GeH₄ on Si(100)(2×1) with a single NH₂ and a single H on each dimer, the NH₂ groups aligned on one side of the row, undissociated, 0.85 molecules/nm²
functional: HSE06-D3//r2SCAN+rVV10
remark: not checked against measurements
adsorption energy, negative when adsorption is favourable: -0.28 eV

aniline adsorbed on GaAs(100)-(2×2), ending in As-S pairs, undissociated, 0.78 molecules/nm²
functional: RPBE-D3//r2SCAN+rVV10
remark: not checked against measurements
adsorption energy, negative when adsorption is favourable: -0.59 eV

nitrogen atom adsorbed on the clean (110) facet of GaP, surface concentration 0.80E14 cm-2
functional: rev-vdW-DF2//r2SCAN+rVV10
remark: the same calculation in r2SCAN+rVV10 missed its lab check; a bond of the surface opens
adsorption energy, negative when adsorption is favourable: -3.87 eV
binding energy relative to ½ N₂ (negative = more stable than ½ N₂): 1.28 eV

Ni(111) with adsorbed RuO₄ and no other surface species or termination layer, undissociated, 1.20 molecules/nm²
functional: vdW-DF2
remark: the same calculation in r2SCAN+rVV10 missed its lab check
adsorption energy, negative when adsorption is favourable: -3.19 eV

GeH4 adsorbed on Ge(100)-(2×1), with one OH and one H on each dimer, and every OH on the same side of the row, coverage 0.78 per nm², intact
functional: HSE06-D3//r2SCAN+rVV10
remark: not checked against measurements
adsorption energy, negative when adsorption is favourable: -0.36 eV

H₂O₂ adsorbed on Ir(111) with a precoverage of 2.9 PF₃ nm⁻², periodic surface cell of 1.03 square nanometres
functional: RPBE//rev-vdW-DF2
remark: the same calculation in rev-vdW-DF2 missed its lab check on clean surfaces
surface binding energy of the adsorbate, E_b (negative if bound): -0.04 eV
change in adsorption energy relative to the clean surface (positive = weaker binding): 0.03 eV

MgCp2 adsorbed on amorphous Al2O3 with 7.2 F per nm², undissociated, 0.90 molecules/nm²
functional: r2SCAN+rVV10
remark: not checked against measurements; partly dissociated, with a bond stretched by over 18%; one small patch, and a learned potential made the glass; the surface is metastable, as it has a lower form; a bond of the surface opens
adsorption energy, negative when adsorption is favourable: -1.80 eV

SiMe4 adsorbed on hydroxylated β-Ga2O3(010), with 5.8 terminal OH and 5.8 bridging OH per nm², undissociated, 0.73 molecules/nm²
functional: HSE06-D3//r2SCAN+rVV10
remark: not checked against measurements
adsorption energy, negative when adsorption is favourable: -0.54 eV

AlI₃ on Al-terminated theta-phase CuAl₂(001) with a preadsorbed iodine density of 6.8 × 10¹⁴ atoms/cm², periodic surface cell of 1.46 square nanometres
functional: r2SCAN+rVV10//rev-vdW-DF2
remark: the same calculation in rev-vdW-DF2 missed its lab check on clean surfaces; the surface itself rearranges
surface binding energy of the adsorbate, E_b (negative if bound): -0.55 eV

Si₃H₈ on Si-terminated CoSi₂(111) with 3.4 acac nm⁻² preadsorbed, 1.49 nm² cell, acac: acetylacetonate
functional: rev-vdW-DF2
remark: this method missed its lab check on clean surfaces; the layer has a lower arrangement that the search missed
surface binding energy of the adsorbate, E_b (negative if bound): -0.35 eV

CH₃ on NiAl(110), Al/Ni-terminated, precovered with CH₃ at 7.5 nm⁻², periodic surface cell of 0.94 square nanometres
functional: optB88-vdW//rev-vdW-DF2
remark: the same calculation in rev-vdW-DF2 missed its lab check on clean surfaces; the layer rearranges into a lower form than its reference
surface binding energy of the adsorbate, E_b (negative if bound): -1.74 eV
change in adsorption energy relative to the clean surface (positive = weaker binding): -0.15 eV

EtSH adsorbed on fluorinated anatase TiO2(001), with 4.7 terminal F per nm², undissociated, 0.78 molecules/nm²
functional: rev-vdW-DF2//r2SCAN+rVV10
remark: not checked against measurements; the real surface's reconstruction is left out
adsorption energy, negative when adsorption is favourable: -0.76 eV

Rh(hfac)(CO)2 adsorbed on Rh(211) precovered with 1.1 hfac per nm², 1.78 nm² cell, hfac: hexafluoroacetylacetonate
functional: r2SCAN+rVV10//rev-vdW-DF2
remark: the same calculation in rev-vdW-DF2 missed its lab check on clean surfaces; the slab's lower magnetic state isn't used
surface binding energy of the adsorbate, E_b (negative if bound): -4.33 eV

Co(CH₂CHCH₂)(CO)₃ adsorbed on (100)-oriented, Co/Si-terminated CoSi after predeposition of 20.5 Co atoms per nm², periodic surface cell of 1.56 square nanometres
functional: RPBE//rev-vdW-DF2
remark: the same calculation in rev-vdW-DF2 missed its lab check on clean surfaces; may include the slab's own magnetism; an adsorbed state may be short-lived; it may split as it lands
surface binding energy of the adsorbate, E_b (negative if bound): -1.43 eV

BCl3 adsorbed on GaN(0001), with H on three in four of the top Ga atoms, coverage 0.95 per nm², intact
functional: rev-vdW-DF2//r2SCAN+rVV10
remark: not checked against measurements; the slab has an unscreened polarization field; a bond of the surface opens
adsorption energy, negative when adsorption is favourable: -1.56 eV

PH₃ over a complete fcc-hollow H adlayer on Co(0001), undissociated, 1.19 molecules/nm²
functional: r2SCAN+rVV10
remark: not checked against measurements
adsorption energy, negative when adsorption is favourable: -0.33 eV

HBr adsorbed on fluorinated bixbyite Y₂O₃(111) with 9.3 F per nm², undissociated, 0.52 molecules/nm²
functional: RPBE-D3//r2SCAN+rVV10
remark: not checked against measurements; partly dissociated, with a bond stretched by over 18%; one of several forms of this termination; at best metastable, as a reacted form is lower in r2SCAN+rVV10; a bond of the surface opens
adsorption energy, negative when adsorption is favourable: -0.31 eV

GaMe3 adsorbed on AlN(10-10), with one NH2 on each top Al and one H on each top N, coverage 1.08 per nm², intact
functional: RPBE-D3//r2SCAN+rVV10
remark: not checked against measurements
adsorption energy, negative when adsorption is favourable: -0.93 eV

CO₂ adsorbed on a bare InP(110) slab, undissociated, 0.68 molecules/nm²
functional: rev-vdW-DF2//r2SCAN+rVV10
remark: the same calculation in r2SCAN+rVV10 missed its lab check
adsorption energy, negative when adsorption is favourable: -0.27 eV

Ti(OiPr)4 adsorbed on a free monolayer of WS2, undissociated, 0.72 molecules/nm²
functional: r2SCAN+rVV10
remark: not checked against measurements
adsorption energy, negative when adsorption is favourable: -0.98 eV

MoOCl3 adsorbed on Mo(110) precovered with 10.7 O per nm², 1.12 nm² cell
functional: optB88-vdW//rev-vdW-DF2
remark: the same calculation in rev-vdW-DF2 missed its lab check on clean surfaces; the layer rearranges into a higher form than its reference, and a lower one may exist; an adsorbed state may be short-lived; it may split as it lands; a ligand has nearly left the adsorbed molecule; the layer has a lower arrangement that the search missed
surface binding energy of the adsorbate, E_b (negative if bound): -3.02 eV
change in adsorption energy relative to the clean surface (positive = weaker binding): 2.26 eV

NH₃* on Ru(0001) bearing 3.1 pre-adsorbed N,N′-dimethylacetamidinate (Me-amd) ligands per nm², 1.59 nm² cell, Me-amd: N,N'-dimethylacetamidinate
functional: RPBE//rev-vdW-DF2
remark: the same calculation in rev-vdW-DF2 missed its lab check on clean surfaces
surface binding energy of the adsorbate, E_b (negative if bound): 0.43 eV

CH₃ adsorbed on (110)-oriented, Al/Co-terminated CoAl after predeposition of 14.3 Al atoms per nm², periodic surface cell of 0.91 square nanometres
functional: rev-vdW-DF2
remark: this method missed its lab check on clean surfaces
surface binding energy of the adsorbate, E_b (negative if bound): -2.70 eV
change in adsorption energy relative to the clean surface (positive = weaker binding): -0.40 eV

Si₃H₈ adsorbed on Cl-precovered (7.9 nm⁻²) Si-terminated TaSi₂(101̄2), periodic surface cell of 1.53 square nanometres
functional: RPBE//rev-vdW-DF2
remark: the same calculation in rev-vdW-DF2 missed its lab check on clean surfaces; the surface itself rearranges; the layer rearranges into a lower form than its reference; an adsorbed state may be short-lived; it may split as it lands; may include a further rebuilding of the surface
surface binding energy of the adsorbate, E_b (negative if bound): 0.23 eV